At the r²SCAN level, LaBiTe (Pnma) shows a unit-cell parameter a of 8.168 Å, a b-axis length of 4.461 Å, a lattice constant c of 10.98 Å, a density of 7.897 g cm⁻³, an average nearest-neighbour interatomic distance of 3.219 Å and a minimum interatomic distance of 3.039 Å.